Calculated properties

| Compound | Space group | Method | Result |
|---|---|---|---|
| AgAl₅Se₈ | P4̄2m | r²SCAN+rVV10 | one-dimensional rms displacement of Ag atoms at 0 K 0.053 Å; one-dimensional rms displacement of Al atoms at 0 K 0.053 Å; one-dimensional rms displacement of Se atoms at 0 K 0.044 Å |
| Ba₄AlSbO₈ | Cmmm | r2SCAN meta-GGA | one-dimensional rms displacement of Ba atoms at 0 K 0.035 Å; one-dimensional rms displacement of Al atoms at 0 K 0.048 Å; one-dimensional rms displacement of Sb atoms at 0 K 0.028 Å; one-dimensional rms displacement of O atoms at 0 K 0.058 Å |
| BiSe2 | C2/m | r²SCAN+rVV10 | one-dimensional rms displacement of Bi atoms at 0 K 0.039 Å; one-dimensional rms displacement of Se atoms at 0 K 0.047 Å |
| Zr2Ga | I4/mcm | r2SCAN meta-GGA | one-dimensional rms displacement of Zr atoms at 0 K 0.038 Å; one-dimensional rms displacement of Ga atoms at 0 K 0.040 Å |